Computed values

Calculations on the Al_6 cluster on α-Al2O3(0001) hydroxylated with 15.3 bridging OH per nm² (lowest-energy isomer identified, without surface reaction) with DFT-PBEsol (remark: the same calculation in r2SCAN+rVV10 missed its lab check; may include a change of the surface itself; rests on an intact structure that is metastable against reacting with the surface) yield a reaction energy for cluster(N) → cluster(N−1) + isolated adatom, all adsorbed of 1.97 eV. With r2SCAN+rVV10, we obtain for a 6-atom Ta cluster on α-cristobalite SiO2(101) with 4.9 F per nm² (lowest form found, unreacted with the surface) (remark: this method missed its lab check; rests on an intact structure that is metastable against reacting with the surface; the program warned about an electronic state) a reaction energy for cluster(N) → cluster(N−1) + isolated adatom, all adsorbed of 6.10 eV.